Computed values

C in Fd-3m, W on C's site, charge +1, spin 1/2, about D2d symmetry, nucleus: C with 4 C at 1.52 to 1.55 Å, 3.94 Å from the atom with the most spin, mean of 8 alike by DFT-HSE06 -> principal ¹³C hyperfine value (smallest in size) 1.54 MHz, principal ¹³C hyperfine value (middle in size) 1.60 MHz, principal ¹³C hyperfine value (largest in size) 3.21 MHz, core-polarization part of the isotropic ¹³C hyperfine coupling -0.24 MHz
attack of HF2⁻(aq) that breaks the Ge–O bond of GeF3-OSi(OH)3 (a cluster representing germanium silicate), 3 additional explicit water molecules, 1 M etchant, associative mechanism by ωB97M-V/C-PCM//B3LYP-D4 (remark: this method missed its lab check) -> Gibbs energy barrier at 25 °C (largest rise from the reactants or any minimum reached first) 34.2 kJ/mol, log10 of the Eyring rate per bond in s⁻¹ (25 °C, 1 mol/L of etchant) 6.8
first activated complex in the wet etching of the Ta-N bond of TaO(OH)2-NHTaO(OH)2, a cluster for the oxidised surface of a Ta nitride, by H3PO4 in water, 3 further explicit waters, etchant at 1 mol/L, a path on which the metal first binds the new group; at this point: Ta-O forms by B3LYP-D4/C-PCM -> magnitude of the imaginary frequency 65 cm-1
monoclinic HfO2 in P21/c, In on Hf's site next to Nb on Hf's site, net spin 1 μB at charge -1 and 2 μB at charge -2, in a metastable form at charge -1 by DFT-HSE06 (remark: the pair isn't bound at some charges; the host also self-traps holes; such energies were too low in their lab check) -> vertical emission energy if radiative (hole capture at charge -2) 3.86 eV, vertical photoionization energy (hole release from charge -1) 5.65 eV
Si_Hf point defect close to the interface of amorphous HfO2 on amorphous In3GaZn2O8, 0.2 Å into the amorphous In3GaZn2O8 from interface 1, at a site bonded to 6 O, Fermi level at the VBM of amorphous In3GaZn2O8, against Si and hcp Hf by HISS (remark: one site in one model; a hybrid's energy for a metal is a doubtful reference; not checked against measurements) -> formation energy (charge +1) 1.93 eV
Ni(iPr-dad) adsorbed on Al-terminated NiAl(100), iPr-dad: 1,4-diisopropyl-1,4-diazabutadiene by rev-vdW-DF2 -> Ni-N bond length within the adsorbate 1.96 Å
diffusion of the Si vacancy along the coincidence interface of tetragonal MoSi2(110) with β-Si3N4(0001), matched at 3:1 surface cells, rotated by 29.9°, Si3N4 strained by 3.1% and 2.8% by DFT-r2SCAN (remark: this method missed its lab check; an idealized interface) -> migration barrier in the easiest direction minus the bulk's, plus the segregation energy 0.46 eV
In-Ga-O in the amorphous phase (In:Ga at. ratio 3:1), O atom (bonded to 3 In at 2.06 to 2.09 Å) (the higher in coupling of 2 such), defect-free, melt-quenched sample 7 by DFT-r2SCAN (remark: such values missed their lab check; a learned potential made the glass) -> quadrupole coupling C_Q of ¹⁷O 5.47 MHz, field-gradient asymmetry η 0.55